DFT results

According to DFT (r2SCAN), a (11-20)-oriented Al2CS surface in R3m (6.9 Å thick film) has an electron affinity of 3.48 eV.
According to HSE06@PBE, a slab model of the (0001) surface of rhodium sulfide Rh2S3 (thickness ≈ 8 Å, Al substituted for the outermost Rh) has an electron affinity of 4.97 eV.
At the PBE+D3(BJ) level, the (100) face of gallium aluminum arsenide GaAl2As3 in Imm2 (8.1 Å thick film) shows an electron affinity of 4.09 eV.
At the DFT (PBE) level, a 2D slab of Sn2PtS3Se3 in Cm (1 ML) (remark: doubtful) shows an electron affinity of 4.66 eV.